Q: What does rev-vdW-DF2 give for the reaction PH* → H* + P* on Rh(100) (remark: the saddle is mainly another motion than the bond's breaking)?
A: The TS P···H distance (bond cleavage) is 1.50 Å, the modulus of the imaginary harmonic frequency of the transition structure on a rigid slab is 744 cm⁻¹, the q_ads(TS), net Bader charge is 0.07 e and the ZPE correction to the forward barrier is -0.06 eV.